Task: estimate the TM result for a fluorine substitutional on nitrogen (site 2 of 3) in MoNb$_{2}$N$_{3}$ (space group P-6m2, hexagonal) (1/24 substitution).
Answer: electronic DOS in a window of about ±0.4 eV centered on the Fermi energy 0.478 states/eV per atom

Q: What does DFT-PBEsol give for the (10-11) Ga$_{3}$Ag$_{3}$Mg surface (space group R-3, rhombohedral) (12.2-Å-thick slab)?
A: The work function φ is 4.22 eV.